formula & space group & method & elastic stiffness coefficient c44 [GPa] & ν (Hill average) & aggregate compressional wave velocity V_P [km s⁻¹] & transverse wave speed c_T in a polycrystalline solid [km s⁻¹] & θ_D from the mean sound velocity [K] \\
\hline
Ta2Ti2VN5 & P-6m2 & PET-OMat-S (machine-learned potential) & 159.6 & 0.224 & 7.656 & 4.567 & 697.0 \\